DFT results

CoFeScSi2 (I-4m2, no. 119) by DFT-r2SCAN => worst-axis resistivity scaling figure of merit ρ_0 × λ 15.8 ×10⁻¹⁶ Ω m²